DFT results

HSE06 ΔSCF on r2SCAN geometries predicts that the Ti–N complex (Ti(Hf)–N(i)) in monoclinic hafnia [P2_1/c] (charge +1, atom: Ti with 1 N at 2.01 Å and 7 O at 2.04 to 2.17 Å, part of the defect) (remark: such values missed their lab check, which had only other elements) has a ΔEB(Ti 2p) relative to Ti_Hf (q = 0) of -0.54 eV.
PBEsol ΔSCF on r2SCAN geometries gives a Ti atom (bonded to 4 N at 2.07 to 2.15 Å and 1 O at 2.14 Å; bonded to the added N; in the electrode's outer plane that the polarization points towards) at interstitial N (1.4 Å outside the electrode's outer plane that the polarization points towards) in a stack of orthorhombic Hf0.5Zr0.5O2 between TiN(111) electrodes (remark: atoms' shifts narrowly missed their lab check; one small model of the interface; the stack's own moments are left out) a Ti 2p core-level shift (CLS) referenced to the same atom in the defect-free cell of 0.26 eV, an initial-state contribution to the Ti 2p core-level shift relative to the same atom without the defect of 0.22 eV and a final-state contribution to the Ti 2p core-level shift relative to the same atom without the defect of 0.04 eV.
r2SCAN ΔSCF gives Cd on Ti's site in tetragonal SrTiO3 [I4/mcm] (charge -2, atom: Ti with 6 O at 1.80 to 2.01 Å, 3.9 Å from the defect) (remark: such values missed their lab check, which had only other elements) a Ti 2p core-level shift relative to the perfect crystal of -0.23 eV, an initial-state contribution to the Ti 2p core-level shift relative to the perfect crystal of -0.33 eV and a final-state relaxation contribution to the Ti 2p BE shift from the perfect-lattice value of 0.10 eV.
PBEsol ΔSCF on r2SCAN geometries predicts that a Ti atom (bonded to 5 N at 2.01 to 2.16 Å; 2.2 Å from the defect's centre; in the electrode's outer plane) at an O vacancy (2.2 Å into the amorphous HfO2 from the electrode's outer plane) in a stack of amorphous HfO2 layer between (001)-oriented TiN electrodes (remark: atoms' shifts narrowly missed their lab check; one small model of the interface; the stack has a lower, rebuilt form; includes a wider rearrangement of the stack; atoms move off their sites) has a Ti 2p core-level shift (CLS) referenced to the same atom in the defect-free cell of -0.16 eV, an initial-state contribution to the Ti 2p core-level shift relative to the same atom without the defect of -0.22 eV and a final-state contribution to the Ti 2p core-level shift relative to the same atom without the defect of 0.06 eV.
PBEsol ΔSCF on r2SCAN geometries gives the Mg–vacancy complex (Mg(Ti)–V(O)) in rutile titania [P4_2/mnm] (charge 0, atom: Ti with 5 O at 1.77 to 1.93 Å, 2.3 Å from the defect) (remark: such values missed their lab check, which had only other elements) a Ti 2p core-level shift relative to the perfect crystal of -0.28 eV.
HSE06 ΔSCF on r2SCAN geometries gives Mg on Si's site next to Ti on Si's site in β-Si3N4 [P63/m] (charge -2, atom: Ti with 4 N at 1.77 to 1.92 Å, part of the defect) (remark: such values missed their lab check, which had only other elements) a ΔEB(Ti 2p) relative to Ti_Si (q = 0) of -1.48 eV.
HSE06 ΔSCF on r2SCAN geometries gives the F–Ti complex (F(C)–Ti(Si)) in 4H-silicon carbide (4H polytype, charge -1, on the C site with 4 Si at 1.89 Å and the Si site with 4 C at 1.89 to 1.90 Å, atom: Ti with 3 C at 2.00 to 2.13 Å and 1 F at 2.04 Å, part of the defect) (remark: such values missed their lab check, which had only other elements; less sure, as charge may have moved towards the hole) a ΔEB(Ti 2p) relative to Ti_Si (q = 0) of -1.39 eV.